First-principles data

Q: What does DFT (r2SCAN) give for a neutral O vacancy in YCu7O12 (Im-3) (40-atom cell)?
A: The density of states N(E) averaged over approximately EF ± 0.4 eV is 0.400 states/eV per atom.

Task: estimate the optB88-vdW result for the point defect Re_Mo in cubic Ni5Mo (F-43m) (1 in every 4 substituted).
Answer: density of states N(E) averaged over approximately EF ± 0.4 eV 1.069 states/eV per atom

Task: estimate the BEEF-vdW result for orthorhombic HfAs (Cmcm).
Answer: density of states N(E) averaged over approximately EF ± 0.4 eV 0.453 states/eV per atom

Task: estimate the HSE12s result for the point defect Al_Si in tetragonal Mg3Si2 (P4/mbm) (1 in every 16 substituted).
Answer: density of states N(E) averaged over approximately EF ± 0.4 eV 0.235 states/eV per atom

Q: What does DFT (r2SCAN) give for the neutral point defect C_i in orthorhombic Al12WNb2Ti (Cmm2) (simulation box of 48 atoms)?
A: The density of states N(E) averaged over approximately EF ± 0.4 eV is 0.203 states/eV per atom.

Task: estimate the DFT (LDA) result for the point defect Sc_Ti in osbornite (titanium mononitride) (x_Sc = 12.5%).
Answer: density of states N(E) averaged over approximately EF ± 0.4 eV 0.387 states/eV per atom

Task: estimate the r2SCAN+D3(BJ) result for Ca3TlN (Pm-3m).
Answer: density of states N(E) averaged over approximately EF ± 0.4 eV 0.637 states/eV per atom

Task: estimate the hybrid DFT (HSE06) result for Y2IrAuC (P4/mmm).
Answer: density of states N(E) averaged over approximately EF ± 0.4 eV 0.270 states/eV per atom, Voigt–Reuss–Hill shear modulus 65.94 GPa, Hill-averaged Young's modulus 169.2 GPa, stiffness matrix element C11 217.8 GPa, stiffness matrix element C12 45.07 GPa and stiffness matrix element C13 61.19 GPa

Task: estimate the DFT (r2SCAN) result for the point defect Mg_Sc (11-fold site) in rhombohedral ZnPt2Sc4 (R-3m) (1 in every 16 substituted).
Answer: density of states N(E) averaged over approximately EF ± 0.4 eV 0.633 states/eV per atom

Task: estimate the hybrid DFT (HSE06) result for the neutral point defect V_Zn in tetragonal ZnPd6Zr (P4/mmm) (simulation box of 32 atoms).
Answer: density of states N(E) averaged over approximately EF ± 0.4 eV 0.443 states/eV per atom

Q: What does GAM give for the neutral point defect Mg_Cu (next to 2 Cu and 8 Zn) in triclinic Zn9Cu3Mg (P-1) (simulation box of 26 atoms)?
A: The density of states N(E) averaged over approximately EF ± 0.4 eV is 0.298 states/eV per atom.

Task: estimate the DFT (r2SCAN) result for the neutral point defect V_Sn in tetragonal SnCuPd2 (P4/mmm) (simulation box of 32 atoms) (remark: doubtful: the average over energy may be far from the value at the Fermi level itself, and can even change the other way).
Answer: density of states N(E) averaged over approximately EF ± 0.4 eV 0.324 states/eV per atom

Q: What does DFT (r2SCAN) give for Fe substituting for In (6-fold site) in Pt2In3 (P-3m1) (11.1% Fe)?
A: The density of states N(E) averaged over approximately EF ± 0.4 eV is 0.302 states/eV per atom, the spin polarisation near the Fermi level is -20.82 %, the net spin magnetic moment per cell is 3.59 μB and the maximum local spin moment is 3.435 μB.

Task: estimate the OFR2 result for tetragonal Zn2SrGeSi (I4mm).
Answer: density of states N(E) averaged over approximately EF ± 0.4 eV 0.202 states/eV per atom

Task: estimate the r2SCAN+D3(BJ) result for the neutral point defect S_Se (site 5 of 5) in monoclinic ordered NbWS1.5Se2.5 (Pm) (simulation box of 24 atoms).
Answer: density of states N(E) averaged over approximately EF ± 0.4 eV 0.397 states/eV per atom

Q: What does HISS give for orthorhombic Na3B20 (Cmmm)?
A: The density of states N(E) averaged over approximately EF ± 0.4 eV is 0.066 states/eV per atom.